crystal, case, method, scissile Rh–C bond distance [Å], Mayer bond order of the reaction's scissile Rh–C bond, scissile H–O bond distance [Å], Mayer bond order of the reaction's scissile H–O bond, separation of the rhodium and oxygen atoms between which the reaction forms a bond [Å], Mayer bond order (MBO) of the Rh–O bond created during the reaction
product complex of the gas-phase protolysis Rh(EtCp)(cod) + CH3OH → Rh(CH3O)(cod) + EtCpH, "singlet; EtCpH: 1-ethylcyclopentadiene, cod: 1,5-cyclooctadiene", ωB97X-D3(BJ), 2.42, 0.61, 4.50, 0.00, 1.98, 0.57